Simulation summary

r²SCAN+SOC run on trigonal IrRhPd in P-3m1, (10-10) slab, 9.4 Å slab finished: E_vac − EF = 5.07 eV
r2SCAN meta-GGA run on tetragonal CsAgO in I4/mmm finished: GH = 9.23 GPa, modulus of elasticity (Hill average) = 24.63 GPa, elastic tensor component C11 = 40.94 GPa, elastic tensor component C12 = 17.55 GPa, elastic tensor component C13 = 14.90 GPa, elastic tensor component C33 = 46.64 GPa
r2SCAN meta-GGA run on trigonal Ca6Mg6Pd11AuGa12 in P31m finished: N(E) within ~0.4 eV of EF = 0.396 states/eV per atom
HSE06 hybrid DFT run on orthorhombic Ta2CN in Cmc2_1, S_{N}, 1 in every 8 substituted (remark: doubtful: it includes the strain energy of another functional's geometry) finished: energy of substitution = 0.91 eV
r2SCAN meta-GGA run on cubic PuAl3 in Pm-3m (remark: not the ground state) finished: N(E) within ~0.4 eV of EF = 1.104 states/eV per atom, spin polarization near the Fermi level = 65.01 %, maximum local spin moment = 5.033 μB
HSE06 hybrid DFT run on La2WMoC3 in Cm finished: N(E) within ~0.4 eV of EF = 0.328 states/eV per atom
r2SCAN meta-GGA run on monoclinic wolframite scandium orthoniobate, substitutional vanadium impurity at the Sc site, 1 in every 4 substituted finished: energy of substitution = 3.41 eV
SevenNet-0 (machine-learned potential) run on hexagonal Sc4SbS3 in P6_3/mmc, Pb_{Sb}, 1 in every 6 substituted finished: energy of substitution = 0.78 eV
r²SCAN+rVV10 run on tetragonal La5Cu4Zn in P4/mmm, (101) slab, 10.6 Å slab finished: theoretical band-gap energy = 0.00 eV
r2SCAN meta-GGA run on rhombohedral Y4N3 in R-3m, (11-20) slab, 6.9 Å slab finished: γ_surf = 1.77 J m⁻²
HSE06+D3(BJ) run on rhombohedral Ti3VTe8 in R-3m (remark: doubtful: the cells may be in different spin or electronic states, so their differences needn't come from the stated change) finished: spin polarization near the Fermi level = 21.27 %, maximum local spin moment = 1.924 μB
HSE12 run on orthorhombic V2TiO5 in Cmcm, (001) slab, 14.6 Å slab (remark: doubtful: it includes the strain energy of another functional's geometry) finished: γ_surf = 1.22 J m⁻²